Simulation summary

S_Ge at the GaAs/Ge(110) heterointerface, areal density 1.46 × 10¹⁴ cm⁻² | HSE06 (remark: another sort of site lies lower) | segregation energy (from the interior of Ge) -0.50 eV | shift of the band offsets (GaAs less Ge) 0.42 eV
TaSi2/ZnO(0001) | r²SCAN | interface energy -0.57 J/m²
TiAl(101) on a TiO2-terminated BaTiO3(001) (cubic perovskite structure) substrate | r²SCAN+rVV10 (remark: this method failed a lab check: a work of adhesion's change between two substrates) | work of separation 2.18 J/m² | work of adhesion (at most twice the metal's surface energy) 2.18 J/m² | contact angle 86 degrees
In0.1875Al0.8125As/In0.25Al0.75As0.3125P0.6875 on GaAs(001) | HSE06+SOC | electron barrier from the first layer into the second -0.131 eV | hole barrier from the first layer into the second 0.312 eV | calculated first layer's gap 1.848 eV | calculated second layer's gap 2.029 eV
tetragonal ZnSiAs2(110)/orthorhombic P(010) interface | r²SCAN+rVV10 with HSE06 band edges | valence offset (film less substrate) -0.77 eV | conduction offset (film less substrate) 0.53 eV
orthorhombic W2C(101) grown on cubic Ge(111) | r²SCAN+rVV10 | shortest distance across 2.50 Å | interface dipole -0.37 eV
S_Si at the C54-TiSi2(010)/Si(001) interface, areal density 1.35 × 10¹⁴ cm⁻² | r²SCAN (remark: an idealized interface; this method failed its lab check) | shift of the electron barrier (doped less clean) -0.06 eV
AlB2-type YSi2(11-20) contact on rhombohedral SmSI(0001) | r²SCAN+rVV10 with HSE06 band edges (remark: this method failed a lab check: a barrier's change between two metals on one substrate; 4f levels left out) | electron barrier 0.41 eV | hole barrier 2.76 eV
trigonal Cs2PtC2(10-10) grown on monoclinic La2Si2O7(011) | r²SCAN+rVV10 | work of separation 1.09 J/m² | shortest distance across 2.79 Å | interface dipole -0.75 eV
Ga0.4375In0.5625As–InP0.4375As0.5625 heterointerface on a (001) InP substrate | HSE06+SOC | electron barrier from the first layer into the second 0.067 eV | hole barrier from the first layer into the second 0.098 eV | calculated first layer's gap 0.601 eV | calculated second layer's gap 0.767 eV
rhombohedral MoS2(0001)/cubic AlAs(110) interface | r²SCAN+rVV10 with HSE06 band edges | valence offset (film less substrate) 0.05 eV | conduction offset (film less substrate) -0.52 eV
largely disordered HfPt–amorphous Al2O3 interface, interfacial oxygen 4.5 nm⁻² | r²SCAN (remark: a learned potential made the glass) | work function of the parted electrode 4.254 eV
CuPd(110) on a TaC(110) (rock salt structure) substrate | r²SCAN+rVV10 | work of separation 3.98 J/m² | work of adhesion (at most twice the metal's surface energy) 3.90 J/m² | contact angle 0 degrees | spacing 1.94 Å
Cu(111) on a Ta3N5(110) (pseudobrookite structure) substrate | r²SCAN+rVV10 with HSE06 band edges | electron barrier 0.35 eV
cubic MgPd(100) grown on tetragonal Hf3Si2(100) | r²SCAN+rVV10 | work of separation 4.26 J/m² | shortest distance across 2.41 Å | contact potential 1.10 eV
crystalline TiWN2–amorphous ZrO2 interface, interfacial oxygen 2 nm⁻² | r²SCAN with HSE06 band edges (remark: a learned potential made the glass; doubtful) | hole barrier 3.854 eV
cubic GaP(100) grown on monoclinic InGa3N4(010) [wurtzite (11-20)] | r²SCAN+rVV10 | work of separation 1.72 J/m² | shortest distance across 1.92 Å | interface dipole -0.21 eV
orthorhombic LaOS(111) grown on orthorhombic BaSi2O5(100) | r²SCAN+rVV10 | work of separation 0.64 J/m² | shortest distance across 2.47 Å | interface dipole 1.13 eV
Ti2N/c-BN(001) | r²SCAN with HSE06 band edges (remark: this method failed its lab check) | electron barrier 3.43 eV | hole barrier 2.35 eV
β′-NbRu(101) grown on cubic CeO2(110) | r²SCAN+rVV10 | shortest distance across 2.08 Å | interface dipole 1.18 eV
TaIr3/3C-SiC(110) | r²SCAN with HSE06 band edges (remark: this method failed its lab check) | electron barrier 0.86 eV | hole barrier 1.37 eV
In(101) on a BaF2(111) (fluorite structure) substrate | r²SCAN+rVV10 (remark: this method failed a lab check: a work of adhesion's change between two substrates) | work of separation 0.33 J/m² | work of adhesion (at most twice the metal's surface energy) 0.33 J/m² | contact angle 111 degrees
CsCl-type NdZn(100) contact on cubic Ge(100) | r²SCAN+rVV10 with HSE06 band edges (remark: this method failed a lab check: a barrier's change between two metals on one substrate; 4f levels left out) | electron barrier 0.31 eV | hole barrier 0.36 eV
InAlAs2–amorphous Si3N4 interface | dielectric-dependent PBE0 (remark: a learned potential made the glass; this method failed its lab check) | calculated insulator gap 4.655 eV
orthorhombic V2C(010) grown on tetragonal WSi2(110) | r²SCAN+rVV10 | work of separation 4.19 J/m² | shortest distance across 1.95 Å | contact potential -0.74 eV
Ta3Sn on AlN(10-10) | r²SCAN | interface energy 2.50 J/m²
substitutional Sc on the Ni site at the NiGe(101)/Ge(111) interface, areal density 1.79 × 10¹⁴ cm⁻² | r²SCAN (remark: another sort of site lies lower; a nearly equal site gives another shift; a lone dopant may differ; an idealized interface; this method failed its lab check) | segregation energy (from the interior of NiGe) -1.11 eV
P42/nmc ZrO2(001), distorted by relaxation, on Fm-3m TaN(100) | r²SCAN+rVV10 (remark: this method missed its lab check) | static permittivity of the film's bulk crystal along the normal 18.1 | electronic permittivity of the film's bulk crystal along the normal 4.73
cubic RuAl(100) contact on hexagonal InN(11-20) | r²SCAN+rVV10 with HSE06 band edges (remark: this method failed a lab check: a barrier's change between two metals on one substrate) | electron barrier -0.89 eV | hole barrier 1.57 eV
Bi(0001) on a LaScO3(100) (orthorhombic perovskite structure) substrate | r²SCAN+rVV10 (remark: this method failed a lab check: a work of adhesion's change between two substrates) | work of separation 0.42 J/m² | work of adhesion (at most twice the metal's surface energy) 0.42 J/m² | contact angle 70 degrees
RhBi on β-Ga2O3(001) | r²SCAN | interface energy 1.61 J/m²
substitutional Sc on the Ni site at the NiSi(101)/Si(111) interface, areal density 1.95 × 10¹⁴ cm⁻² | HSE06 (remark: another sort of site lies lower; a lone dopant may differ; an idealized interface; the same calculation in r2SCAN failed its lab check) | energy relative to the main interface site (as an interstitial, in the interface) -0.31 eV | energy relative to the main interface site (in place of Ni, in the second atomic layer of NiSi) 0.00 eV | energy relative to the main interface site (in place of Ni, in the interior of NiSi) 2.03 eV